Calculated properties

DFT (PBEsol) run on LuSeO3F in P-1 finished: onset of strong absorption (10 per μm) = 4.496 eV, reflectance at 589 nm = 10.20 %, refractive index at 589 nm = 1.938, extinction coefficient at 589 nm = 0.000, refractive index at 193 nm = 2.062, extinction coefficient at 193 nm = 0.672